Computed values

1. TiN (100), bare, reaction [C6H5S]* + Ru(tmm)(CO)3 → [C6H5S]Ru(tmm)(CO)2* + CO (Ru(tmm)(CO)3 = tricarbonyl(trimethylenemethane)ruthenium) at a full inhibitor layer of benzenethiol (bound by PhSH → C6H5S* + ½ H2; 2.8 per nm²), less one molecule per cell,, A = 1.78 nm² per cell: r2SCAN+rVV10 (remark: an unconfirmed saddle) Ru–S distance between the reacting atoms in the transition state 3.23 Å, Ru–C distance between the reacting atoms in the transition state 2.97 Å